Simulation summary

Crystal, System, Theory, Result
gaseous GaMe2(CH2Ph)⁻, "doublet, anion of: (benzyl)dimethylgallium", ωB97X-D3(BJ), shortest Ga-C distance (center to ligand) 2.030 Å; longest Ga-C distance (center to ligand) 2.080 Å; smallest C-Ga-C angle 109 degrees; largest C-Ga-C angle 111 degrees
gaseous GaMe2(CH2Ph), name: (benzyl)dimethylgallium, ωB97X-D3(BJ), shortest Ga-C distance (center to ligand) 1.968 Å; longest Ga-C distance (center to ligand) 1.989 Å; smallest C-Ga-C angle 118 degrees; largest C-Ga-C angle 123 degrees
gaseous Ga(MeCp)Me, name: methyl(methylcyclopentadienyl)gallium, ωB97X-D3(BJ), shortest Ga-C distance (center to ligand) 2.035 Å; longest Ga-C distance (center to ligand) 2.587 Å; C-Ga-MeCp angle 133 degrees
gaseous GaMe(iPr)⁻, "singlet, anion of: isopropyl(methyl)gallium", ωB97X-D3(BJ), shortest Ga-C distance (center to ligand) 2.091 Å; longest Ga-C distance (center to ligand) 2.107 Å; C-Ga-C angle 96 degrees
gaseous GaMe3(CO), name: carbonyltrimethylgallium, ωB97X-D3(BJ), shortest Ga-C distance (center to ligand) 1.980 Å; longest Ga-C distance (center to ligand) 2.538 Å; smallest C-Ga-C angle 94 degrees; largest C-Ga-C angle 119 degrees
gaseous [GaEt3]2, -, PBE0-D3(BJ), shortest Ga-C distance (centre to ligand) 1.974 Å; longest Ga-C distance (centre to ligand) 2.037 Å; intrinsic atomic orbital charge on the central Ga 0.78 e; Bader charge on the central Ga 1.28 e; distance between the two central atoms 2.804 Å
gaseous GaMe3(C2H4)⁺, "doublet, cation of: (ethylene)trimethylgallium", ωB97X-D3(BJ), shortest Ga-C distance (center to ligand) 1.935 Å; longest Ga-C distance (center to ligand) 2.579 Å; smallest C-Ga-C angle 98 degrees; largest C-Ga-C angle 149 degrees; smallest C-Ga-C2H4 angle 99 degrees; largest C-Ga-C2H4 angle 101 degrees
gaseous GaMe2(CH2tBu)⁺, "doublet, cation of: dimethyl(neopentyl)gallium", ωB97X-D3(BJ), shortest Ga-C distance (center to ligand) 1.930 Å; longest Ga-C distance (center to ligand) 2.282 Å; smallest C-Ga-C angle 104 degrees; largest C-Ga-C angle 149 degrees